Computed values

| Crystal | Space group | Case | Functional | Remark | Result |
|---|---|---|---|---|---|
| monoclinic ZrO2 | P2_1/c | v_Zr, total magnetic moment 0 μB for q = 0 and 1 μB for q = -1 | DFT (r2SCAN) | a lower electronic state was found; one vibration describes it poorly; from an extrapolated curve; such barriers missed their lab check, and real ones can be far lower | electron capture barrier E_b (classical, CCD, initial charge state q = 0) 0.04 eV |
| 2H-MoSe2 | - | N_i, optimal growth conditions for doping, N at -1.03 eV on a chemical-potential scale where the pure element is 0 | r2SCAN+rVV10 with HSE06 band edges | a lower state may be missing; not checked against measurements | E_form at the VBM (q = 0) 3.56 eV; E_form at the VBM (q = -1) 4.21 eV; defect formation energy at mid-gap 3.51 eV |
| ZrSi2 | Cmcm | v_Si | r2SCAN + transition-state theory with r2SCAN vibrations | this method missed its lab check on diffusion in compounds | lg D of the migrating defect in the [001] direction (c axis), D in cm² s⁻¹, 300 °C -6.1 |
| amorphous Hf2Si2O5N2 | - | reaction Si-O + H2O → Si-OH + H-O of one molecule with one Si-O bond, at one 1.62 Å bond picked for a low transition state and for a low product, with the attacked Si bonded to 3 O and 1 N, and the leaving O to 2 Si at an angle of 132° to the bond | r2SCAN+rVV10 | not checked against measurements; a learned potential made the glass; other bonds change too; the search is unsure in glasses with a metal; includes a lasting rearrangement of the glass | E(pre-reaction complex) − E(empty glass) − E(free molecule) -1.50 eV |
| methylated amorphous SiO2 (a model of SiOCH), with 2.8 Si-CH3 and 1.4 OH per nm² | - | reaction [C4H9O3P]H* + Ru(EtCp)2 → [C4H9O3P]Ru(EtCp)* + EtCpH (Ru(EtCp)2 = bis(ethylcyclopentadienyl)ruthenium) at a full inhibitor layer of butylphosphonic acid (bound by BuPO3H2 + OH* → PC4H10O3* + H2O; 0.7 per nm²), 1.45 nm² cell | r2SCAN+rVV10 | one patch of a glass that a learned potential made; the slab may have a lower form | length of the reacting H–C bond in the transition-state structure 1.44 Å; length of the reacting Ru–O bond in the transition-state structure 2.23 Å; length of the reacting O–H bond in the transition-state structure 1.17 Å; smallest of 5 reacting Ru–C interatomic distances at the saddle point 2.12 Å; largest of 5 reacting Ru–C interatomic distances at the saddle point 3.07 Å |
| gas-phase reaction SeH(NEtMe) → SeH + NEtMe | - | - | ωB97M-V//PBE0-D3(BJ) | not checked against measurements | DH_298 (bond dissociation enthalpy) 195.5 kJ mol⁻¹; Gibbs free energy change of the reaction at 298 K and 1 bar 146 kJ mol⁻¹; Gibbs free energy change of the reaction at 500 K and 1 bar 114 kJ mol⁻¹; Gibbs free energy change of the reaction at 700 K and 1 bar 82 kJ mol⁻¹ |
| wurtzite AlN co-doped with Ca (16.7% of cation sites) and Hf (16.7% of cation sites) | - | no applied stress, one SQS realization with cell contents Al32Ca8Hf8N48 | r2SCAN+rVV10 | - | average AIM (Bader) charge of Al 2.49 e; average AIM (Bader) charge of Ca 1.43 e; average AIM (Bader) charge of Hf 2.30 e; average AIM (Bader) charge of N -2.28 e |
| freestanding (100)-oriented antipolar Pbca Hf0.5Zr0.5O2 thin film with a thickness of 5 cation layers | - | indexed with a = 10.0 Å, b = 5.2 Å, c = 5.1 Å, alternating Hf/Zr layers, no adsorbates | HSE06 on r2SCAN+rVV10 geometries | not checked against measurements | specific surface energy (mean of both faces) 1.92 J m⁻²; E_rel (reference: bulk monoclinic P21/c) 691.1 meV per cation; energy of the parent bulk crystal relative to the bulk monoclinic (P21/c) phase 55.4 meV per cation; absolute value of the vacuum-level discontinuity across the film 0.29 eV |
| rock-salt MgO | - | Pb_Mg, neutral charge state | DFT (PBEsol) | - | diagonal element of the isotropic on-site force-constant matrix of Pb 15.6 eV/Å² |
| gas-phase protolysis CoCp2 + HI → CoCpI + CpH | - | - | ωB97X-D3(BJ) | - | transition-state entropy at 298 K and 1 bar (relative to the separated reactants, doublet path, step 2 of 2) -151.2 J/(mol K); zero-point contribution to the transition-state enthalpy (relative to the separated reactants, doublet path, step 2 of 2) 21.7 kJ/mol |
| rutile-type TiO2 with 2 Hf substituted for Ti per 8 formula units | - | one quasi-random cell, stress-free, space group P1, the ideal rutile cell's axes a ≤ b, single domain at 0 K and fixed strain | DFT (PBEsol) | the same calculation in r2SCAN+rVV10 missed its lab check; the cell is polar, so this may be a frozen ferroelectric's response; undoped rutile TiO2 comes out much too soft | ε_r along c between E = −1 and +1 MV/cm 102; field-induced polarization at 1 MV/cm along c (stiffer field polarity) 8.76 μC cm⁻²; energy-storage density W at E = 1 MV/cm (E ∥ c, stiffer polarity) 4.36 J/cm³; ΔP_c at 1 MV/cm (E ∥ c, softer sense) 9.07 μC cm⁻²; U_stored (E = 1 MV/cm, E ∥ c, softer polarity) 4.59 J/cm³ |
| Si substituted for Ti at the (131) twin boundary in TiSi2 (C54 structure) | - | 1.37 at./nm² of solute, a < b < c | r2SCAN + Landauer transport | this method missed its lab check on pure metals' clean boundaries; may not be converged | increase in resistance-area product over the clean boundary -0.14 fΩ m²; area-normalized resistance 1.81 fΩ m²; average reflection probability R 53.0 %; areal Landauer conductance 0.2934 ×10¹⁵ S/m² |
| holes self-trapped as a peroxide in the +2 charge state in amorphous gallium zinc oxide (Ga:Zn atomic ratio 2:1) | - | within a few Å of an O site at E_V, initially d(O–Ga) = 1.82 Å and d(O–Zn) = 1.90, 1.93 Å | HISS | a learned potential made the glass; not checked against measurements, and a related check on crystals missed; one site in one model | transition level (+2/0) below E_c 2.99 eV; transition level (+2/0) above E_v 1.27 eV |
| gas-phase dissociative electron attachment e⁻ + ZrCl(OMe)3 → ZrCl(OMe)2 + OCH3⁻ | - | - | r2SCAN-D4//ωB97X-D3(BJ) | not checked against measurements | thermochemical reaction threshold ΔE(0 K) 3.28 eV |
| amorphous indium-gallium oxide (3:1 In:Ga) | - | 108 O atoms, defect-free, melt-quenched sample 4 | DFT (r2SCAN) | such values missed their lab check; a learned potential made the glass | mean absolute ¹⁷O quadrupolar coupling constant C_Q over all sites 3.65 MHz; average absolute ¹⁷O NQCC (C_Q) across the 50 sites bonded to 3 metal cations 4.93 MHz; average absolute ¹⁷O NQCC (C_Q) across the 57 sites bonded to 4 metal cations 2.55 MHz |
| aqueous cleavage of the In-O bond of In(OH)2(H2O)-OZn(OH)(H2O)2 (a cluster model of an oxide of In, Ga, Zn or Sn, such as IGZO or ITO) by H2O2 (keeping its O-O bond) | - | 3 extra explicit H2O, [etchant] = 1 M, incoming ligand coordinates to the metal first | ωB97M-V/C-PCM//B3LYP-D4 | this method missed its lab check; the change with temperature is unreliable; the metal has fewer neighbors than in many solids, so may react far more easily than its film; the metal may hold too few waters; ωB97M-V's barriers on metals are below measured ones; forms with a further bridge, which can be much lower, were left out | log10 of the reaction rate per bond in 1/s from the Eyring equation at 80 °C with 1 M etchant 5.3 |
| β-Si3N4(0001) with 6.0 F and 6.0 NH per nm² | - | ligand transfer F* + SiCl4 → Cl* + SiFCl3, which hands Cl to a top Si atom (originally bonded to 3 N and 1 F), 1.50 nm² cell | rev-vdW-DF2//r2SCAN+rVV10 | r2SCAN+rVV10 missed its lab check on barriers | activation energy from the adsorbed state 2.30 eV; energy of the TS referenced to the separated reactants 1.98 eV; reverse barrier from the adsorbed products 2.20 eV; E_a,overall (largest rise from any state to a later one, incl. desorption) 2.30 eV |
| free-standing ML GaTe containing a same-plane V_TeV_Te divacancy | - | - | rev-vdW-DF2 | the same atoms are lower as another defect; such values missed their lab check | double donor level (+2/+1) above E_v -0.30 eV; double donor level (+2/+1) below E_c 1.76 eV; vacuum-referenced (+2/+1) charge transition level -5.80 eV |
| Gd-doped monoclinic Hf0.5Zr0.5O2 (P21/c) with Gd on 6.25% of cation sites and charge-compensating vacancies on 1.56% of O sites | - | in-plane lattice fixed to the polar phase's (001) plane at 0% biaxial strain, most stable orientation of this phase, one Hf15Zr15Gd2O63 special quasirandom structure | DFT (r2SCAN) | not checked against measurements | shortest lattice parameter of the pseudocubic cell 5.070 Å; intermediate axis length of the pseudocubic unit cell 5.284 Å; pseudocubic long-axis length 5.329 Å |
| reaction Al(iPr-amd)Cl* → Al(iPr-amd)* + Cl* on Al/Co-terminated CoAl(110) | - | iPr-amd: N,N'-diisopropylacetamidinate | optB88-vdW//rev-vdW-DF2 | the same calculation in rev-vdW-DF2 missed its lab check; the program warned about an electronic state | forward activation barrier from the adsorbed reactant 0.16 eV |
| [PtCl2(OH)3(H2O)]⁻(aq) | - | singlet state, octahedral geometry | ωB97M-V/SMD//B3LYP-D4 with 12 explicit outer waters | - | net intrinsic atomic orbital charge of the outer-sphere water molecules -0.21 e |
| TiAl | P4/mmm | free-standing 1.02 nm thick (001) film, indices of the four-atom cell, 5 atomic layers, both faces Al-terminated, 300 K, current along [1-10] | RPBE on rescaled r2SCAN geometries | not checked against measurements | width-normalised Sharvin conductance G_Sh/W 8.88 G₀/nm; ballistic conductance per unit area 0.670 ×10¹⁵ S/m²; Sharvin conductance per unit area relative to the bulk value 0.795; electrical conductivity normalized to the bulk value for the same constant relaxation time 0.659 |
| HfO2 (amorphous, 6.7 surface OH per nm²) | - | surface Hf atom (bonded to 7 O, and to O of the adsorbate; 3.3 Å below the adsorbate-free surface's top heavy atom) beside reacted MeSO3H (split into CH3O3S (on Hf) and H (on O)), at a coverage of 0.84/nm² | r2SCAN ΔSCF on r2SCAN+rVV10 geometries | its lab check passed, but had no case like this; one small patch, and a learned potential made the glass; its calibration, in a metal, may not carry over; other products may be lower; less sure for a transition metal in a compound | Hf 4f7/2 binding energy (referenced to the vacuum level of the adsorbate-free surface, calibrated to one measured line) 20.94 eV |
| Zn(N(CH3)2) adsorbed on Mo(110) | - | - | r2SCAN+rVV10//rev-vdW-DF2 | the same calculation in rev-vdW-DF2 missed its lab check | energy of formation from Zn(s), CH4(g), NH3(g) and H2(g) 0.93 eV |